Q: What does PBEsol give for In4Al2As3Sb3 (P3m1)?
A: The C44 is 22.49 GPa, the Hill-averaged Poisson ratio is 0.292, the Vickers hardness H_V from an empirical formula is 3.807 GPa, the longitudinal sound velocity v_l (polycrystalline) is 4.073 km s⁻¹, the transverse wave speed c_T in a polycrystalline solid is 2.209 km s⁻¹ and the Debye temperature from elastic constants is 237.3 K.

Q: What does PET-OMat-S (machine-learned potential) give for BeAg2SnSe4 (I-42m)?
A: The C44 is 23.43 GPa, the Hill-averaged Poisson ratio is 0.347, the longitudinal sound velocity v_l (polycrystalline) is 3.666 km s⁻¹, the transverse wave speed c_T in a polycrystalline solid is 1.776 km s⁻¹ and the Debye temperature from elastic constants is 202.8 K.

Q: What does PET-OMat-S (machine-learned potential) give for AlB4As5 (R3m)?
A: The C44 is 71.30 GPa, the Hill-averaged Poisson ratio is 0.197, the Vickers hardness H_V from an empirical formula is 11.91 GPa, the longitudinal sound velocity v_l (polycrystalline) is 6.656 km s⁻¹, the transverse wave speed c_T in a polycrystalline solid is 4.088 km s⁻¹ and the Debye temperature from elastic constants is 537.1 K.

Q: What does LDA give for MgCaTe2 (P4/mmm)?
A: The C44 is 21.43 GPa, the Hill-averaged Poisson ratio is 0.245, the longitudinal sound velocity v_l (polycrystalline) is 4.286 km s⁻¹, the transverse wave speed c_T in a polycrystalline solid is 2.491 km s⁻¹ and the Debye temperature from elastic constants is 270.5 K.

Q: What does MACE-MPA-0 (machine-learned potential) give for Y3CuAl3Sn2 (P-62m)?
A: The C44 is 56.67 GPa, the Hill-averaged Poisson ratio is 0.274, the longitudinal sound velocity v_l (polycrystalline) is 4.702 km s⁻¹, the transverse wave speed c_T in a polycrystalline solid is 2.622 km s⁻¹ and the Debye temperature from elastic constants is 309.7 K.

Q: What does PET-OMat-S (machine-learned potential) give for La2AsSe (P4/mmm)?
A: The C44 is 21.73 GPa, the Hill-averaged Poisson ratio is 0.276, the longitudinal sound velocity v_l (polycrystalline) is 4.325 km s⁻¹, the transverse wave speed c_T in a polycrystalline solid is 2.406 km s⁻¹ and the Debye temperature from elastic constants is 259.7 K.

Q: What does PET-OMat-S (machine-learned potential) give for FeGeF6 (R-3)?
A: The C44 is 37.30 GPa, the Hill-averaged Poisson ratio is 0.122, the longitudinal sound velocity v_l (polycrystalline) is 3.789 km s⁻¹, the transverse wave speed c_T in a polycrystalline solid is 2.486 km s⁻¹ and the Debye temperature from elastic constants is 342.1 K.

Q: What does PET-OMat-S (machine-learned potential) give for Sc2TiGaC (P4/mmm)?
A: The C44 is 84.67 GPa, the Hill-averaged Poisson ratio is 0.188, the longitudinal sound velocity v_l (polycrystalline) is 7.284 km s⁻¹, the transverse wave speed c_T in a polycrystalline solid is 4.514 km s⁻¹ and the Debye temperature from elastic constants is 579.4 K.